Calculated properties

tetragonal RaHBr (P4/nmm) / r2SCAN+rVV10 / energy separation between the two highest valence bands: 0.48 eV
C7H5BF2O3 (P21/c) / r2SCAN+rVV10 / theoretical direct gap E_g^dir: 2.71 eV
V2O(BO3) (P21/c) / HSE06 / largest magnitude of the magnetisation integrated over one V-centred atomic sphere: 1.89 μB
rhombohedral SrCu₂Ga (R-3m) / r2SCAN / real part ε_1 of the complex permittivity for 633 nm light: -9.1 / absorptive part ε_2 of the complex permittivity for 633 nm light: 6.2
monoclinic Cu₃Ag (P2₁/m) / r2SCAN / free-carrier plasma frequency: 8.42 eV / root mean square (RMS) electron velocity on the Fermi surface: 11.4 ×10⁵ m/s / ρ·λ: 8.04 ×10⁻¹⁶ Ω m² / minimum plasma frequency: 8.29 eV / highest plasma frequency ω_p in any direction: 8.51 eV / resistivity scaling figure of merit ρλ for the best axis: 7.74 ×10⁻¹⁶ Ω m²
Li3RhF6 (R-3) / r2SCAN / volume: 10 Å³ per atom
tetragonal ordered ZnSn₀.₅Ge₀.₅P₂ (I-4) / GW (G0W0 from r2SCAN) / theoretical direct gap E_g^dir: 2.01 eV / renormalisation factor Z at the valence-band maximum: 0.77 / quasiparticle renormalization factor Z at the CBM: 0.78 / bandgap calculated with spin–orbit coupling (SOC): 1.91 eV / theoretical minimum vertical band gap in the presence of SOC: 1.98 eV
monoclinic Y₂NiGa (P2₁/m) / r2SCAN / free-carrier plasma frequency: 2.69 eV / root mean square (RMS) electron velocity on the Fermi surface: 2.99 ×10⁵ m/s / ρ·λ: 21.9 ×10⁻¹⁶ Ω m² / minimum plasma frequency: 2.13 eV / highest plasma frequency ω_p in any direction: 3.13 eV / resistivity scaling figure of merit ρλ for the best axis: 17.0 ×10⁻¹⁶ Ω m²
tetragonal La₃GdCu₂O₈ (P4mm) / r2SCAN+U / electric field gradient V_zz at Gd: 7.06 ×10²¹ V/m² / Gd-site field-gradient asymmetry parameter: 0.00 / absolute value of eQV_zz/h at the gadolinium nucleus: 217 MHz / highest ν_NQR(Gd): 108 MHz
NiRh2Se4 (Fd-3m) / r2SCAN / minimum Ni–Se interatomic distance: 2.29 Å / minimum Rh–Se interatomic distance: 2.49 Å
monoclinic Y₄FeBi (C2/c) / r2SCAN / DOS(E_F) (with SOC): 0.49 per eV per atom
orthorhombic Y₂Ir₂Ga (Immm) / r2SCAN / avg. Bader vol. (Y): 15.1 Å³ / avg. Bader vol. (Ir): 26.7 Å³ / avg. Bader vol. (Ga): 16.9 Å³